Simulation summary

Task: estimate the r²SCAN result for an In atom (bonded to 6 O; to 5 O without the defect; 2.63 Å from the defect) at interstitial H (charge -1; as a hydroxyl; nearest metals Zn at 2.6 Å, In at 2.6 Å, In at 2.7 Å, Ga at 3.0 Å and In at 3.4 Å) in InGaZnO4 (amorphous, quench rate = 270 K/ps) (remark: not checked against measurements; a learned potential made the glass; metals trap two of the electrons, and in HSE06 such forms are almost never as stable as charge +1; without the cell's charged background, about 0.2 eV higher per unit of positive charge; with the core hole its sign may differ).
Answer: initial-state indium 1s core-electron binding energy minus its mean value in the film without defects -0.41 eV and In 1s binding energy shift in the initial-state approximation, relative to the same atom without the defect -0.30 eV